r2SCAN+D3(BJ) run on Na2Al2SSe3 [C2, no. 5], point defect Sn_Al, 1 out of 8 (remark: doubtful: it includes the strain energy of another functional's geometry) finished: ΔE_sub = 2.5 eV
N12 run on CuSn4(101) surface [P4/nbm, no. 125], 6.4 Å thick (remark: doubtful: it includes the strain energy of another functional's geometry) finished: E_surf = 0.4 J/m²
r2SCAN+SOC run on Zr3TiN4 [Cmmm], neutral Zr vacancy (site 1 of 2), 32-atom cell, from the pure elements finished: ΔEf = 2.2 eV
HSE06 hybrid DFT run on Zr5Te6 [P-3m1, no. 164] finished: density of states within about 0.4 eV of the Fermi energy = 0.435 states/eV per atom
HSE03 run on SrLa2Ag [P4mm], (110) surface, 8.0 Å film finished: calculated VBM–CBM gap = 0.0 eV
GGA-PBEsol run on Pb4Cd2Sn2AsTe7 [Cm, no. 8], middle dopant pair finished: a = 17.48 Å, b = 8.753 Å, length of lattice vector c = 12.63 Å, minimum distance between the two arsenic atoms = 6.171 Å
HSE06 hybrid DFT run on BaTi4S8 [R-3m, no. 166], neutral point defect Vac_Ti (site 1 of 2), 26-atom host supercell finished: density of states within about 0.4 eV of the Fermi energy = 0.328 states/eV per atom
r2SCAN meta-GGA run on Y4InS2 [P21/m, no. 11], neutral point defect Y_i, 28 atoms per supercell, pure elements as reference finished: ΔEf = 3.7 eV